Computed values

With r2SCAN+rVV10//rev-vdW-DF2, we obtain for MoOCl4* + B* → MoOCl3* + BCl* on Mo(110) (23.2 B/nm² precoverage) (1.12 nm² of surface per periodic cell) (remark: the same calculation in rev-vdW-DF2 missed its lab check on clean surfaces' barriers; the barrier may be too high, as the path starts above the reactants' lowest state; DFT didn't follow the whole path) a reverse activation barrier from the separately adsorbed products of 2.89 eV.
With rev-vdW-DF2, we obtain for MoO2* → MoO* + O* on Si-terminated tetragonal MoSi2(112) with 12.1 O/nm² preadsorbed (1.24 nm² of surface per periodic cell) (remark: this method missed its lab check on clean surfaces' barriers; the surface itself rearranges; the layer rearranges into a higher form than its reference, and a lower one may exist; an adsorbed atom has sunk below the surface; the layer has a lower arrangement that the search missed; may include a further rebuilding of the surface; the products may have a lower form, or attract) a reverse activation barrier from the separately adsorbed products of 0.85 eV.
Calculations on the reaction H2* → 2 H* on Ru(0001) precovered with 1.3 cymene per nm² (1.59 nm² cell, cymene: p-cymene) with RPBE//rev-vdW-DF2 (remark: the top lies below the separated reactants or products) yield a reverse activation barrier from the separately adsorbed products of 0.73 eV and an energy of the transition state relative to the gas-phase reactant of -0.21 eV.
Calculations on the surface reaction AlH(CH3)2(ads) → Al(CH3)2(ads) + H(ads) on Al/Ni-terminated NiAl(110) initially covered with CO at 8.5 per nm² (0.94 nm² of surface per periodic cell) with r2SCAN+rVV10//rev-vdW-DF2 (remark: the same calculation in rev-vdW-DF2 missed its lab check on clean surfaces' barriers; the products may have a lower form, or attract) yield a reverse activation barrier from the separately adsorbed products of 0.46 eV.
With RPBE//rev-vdW-DF2, we obtain for the dissociation of adsorbed SiH2Cl2 into adsorbed SiHCl2 and H on Co/Si-terminated CoSi(100) with 20.5 preadsorbed Co atoms per nm² (1.17 nm² of surface per periodic cell) (remark: an adsorbed state may be short-lived; the saddle is mainly another motion than the bond's breaking; further bonds break past the saddle) a reverse activation barrier from the separately adsorbed products of 1.92 eV.
With optB88-vdW//rev-vdW-DF2, we obtain for the reaction H2* + Cl* → HCl* + H* on Ir(111) precovered with 5.8 I per nm² (1.03 nm² of surface per periodic cell) (remark: the same calculation in rev-vdW-DF2 missed its lab check on clean surfaces' barriers) a reverse activation barrier from the separately adsorbed products of 0.65 eV.
With RPBE//rev-vdW-DF2, we obtain for the reaction Si2H6* → SiH3SiH2* + H* on Si-terminated CoSi2(111) precovered with 5.4 SiCl per nm² (1.12 nm² cell) a reverse activation barrier from the separately adsorbed products of 1.17 eV and an energy of the transition state relative to the gas-phase reactant of 1.23 eV.
Calculations on the reaction Si2H6* → 2 SiH3* on Si-terminated C54-TiSi2(111) precovered with 8.8 Si per nm² (1.36 nm² of surface per periodic cell) with RPBE//rev-vdW-DF2 yield a reverse activation barrier from the separately adsorbed products of 1.94 eV and an energy of the transition state relative to the gas-phase reactant of 1.33 eV.
With r2SCAN+rVV10//rev-vdW-DF2, we obtain for the decomposition of *CCHC to *CHC and *C on O-modified Rh(111) (O adatom coverage 13.9 nm⁻²) (1.01 nm² of surface per periodic cell) (remark: the same calculation in rev-vdW-DF2 missed its lab check on clean surfaces' barriers; an adsorbed atom has sunk below the surface; the saddle has no imaginary mode on a rigid slab; the surface itself rearranges; the layer rearranges into a higher form than its reference, and a lower one may exist; the barrier may be too low, as DFT didn't follow the whole path; the slab's lower magnetic state isn't used) a reverse activation barrier from the separately adsorbed products of 2.69 eV.
Calculations on the reaction Ni(CH2CHCH2)(Cp)* → Ni(CH2CHCH2)* + (Cp)* on Ni/Si-terminated NiSi(111) precovered with 13.0 Si per nm² (1.16 nm² of surface per periodic cell) with RPBE//rev-vdW-DF2 (remark: DFT didn't follow the whole path) yield a reverse activation barrier from the separately adsorbed products of 2.38 eV and an energy of the transition state relative to the gas-phase reactant of 1.18 eV.
With RPBE//rev-vdW-DF2, we obtain for the reaction Sc(cyclo[C(CH2)CHCHCHCH])* → Sc* + cyclo[C(CH2)CHCHCHCH]* on Al/Sc-terminated Al3Sc(111) precovered with 12.1 N per nm² (1.16 nm² of surface per periodic cell) (remark: the surface itself rearranges; the layer rearranges into a higher form than its reference, and a lower one may exist; the layer rearranges into a lower form than its reference; the layer has a lower arrangement that the search missed; counts from the reactant's rearranged layer; the top may be too high, as its layer is in a higher form than the reactant's; may include a further rebuilding of the surface) a reverse activation barrier from the separately adsorbed products of 2.81 eV.
With rev-vdW-DF2, we obtain for RuF4(ads) → RuF3(ads) + F(ads) on RuAl(100) (Al termination, C precoverage 7.4 nm⁻²) (1.07 nm² of surface per periodic cell) (remark: this method missed its lab check on clean surfaces' barriers; the surface itself rearranges; the layer rearranges into a lower form than its reference; the layer has a lower arrangement that the search missed; the search may have missed a lower arrangement of the layer; further bonds break past the saddle) a reverse activation barrier from the separately adsorbed products of 0.70 eV.
With optB88-vdW//rev-vdW-DF2, we obtain for AlH(CH3)2_ads → AlH(CH3)_ads + CH3_ads on CuAl2(001) (θ phase, Al termination, 21.9 preadsorbed Cu/nm²) (1.46 nm² of surface per periodic cell) (remark: the same calculation in rev-vdW-DF2 missed its lab check on clean surfaces' barriers; the surface itself rearranges; a bond is so stretched that an adsorbate may be little more than its pieces; the layer rearranges into a lower form than its reference; an adsorbed state may be short-lived; the layer has a lower arrangement that the search missed; counts from the reactant's rearranged layer; the top may be too high, as its layer is in a higher form than the reactant's; the layer is metastable; the top lies below the separated reactants or products) a reverse activation barrier from the separately adsorbed products of -0.09 eV.